DFT results

WMo₂VSe₈ in Pmm2, No. 25, neutral Hᵢ, 24-atom supercell by DFT (r2SCAN) -> density of states within about 0.4 eV of the Fermi level 0.232 states/eV per atom
CaAg₆Ga₄ in P6̄m2, No. 187, Cd_{Ga} (9-fold site), 1 out of 12 by DFT-LDA -> density of states within about 0.4 eV of the Fermi level 0.361 states/eV per atom